Crystal & Case & Functional & Remark & Imaginary wavenumber along the path with the sheet held still [cm-1] \\
\hline
one Ar atom on free-standing monolayer h-BN with a six-atom hole (one ring) whose 6 rim atoms each carry one H & at the transition state for permeation & r2SCAN+rVV10 & within the noise & 79 \\